Formula; Case; Theory; Remark; Result
interstitial In near the interface of amorphous HfO2 on amorphous In3GaZn2O8; 0.5 Å into the amorphous HfO2 from interface 1, bonded to 5 O at charge +3, bonded to 5 O + 1 Zn at charge +1; TASK; "one site in one model; includes a wider rearrangement of the stack; the defect moves or rebonds away from this site; not converged with the cell's size; the same calculation in HSE06 missed its lab check"; (+3/+1) charge transition level above the VBM of amorphous In₃GaZn₂O₈ 1.64 eV
N on O's site near the interface of amorphous Al2O3 on amorphous In3GaZn2O8; 2.4 Å into the amorphous In3GaZn2O8 from interface 1; DFT-HSE06; "one site in one model; a metastable level; the glass itself may hold the carrier; includes a wider rearrangement of the stack; its depth differs with its charge; this method missed its lab check"; (+5/+4) charge transition level above the VBM of amorphous In₃GaZn₂O₈ 2.03 eV